Crystal, Theory, Valence band offset ΔEv (positive if lower in Si) [eV], Conduction band offset ΔEc (positive if lower in Si) [eV]
tetragonal calcium molybdate (001)/cubic silicon(100) heterojunction, r2SCAN+rVV10 with HSE06 band edges, -3.56, 0.148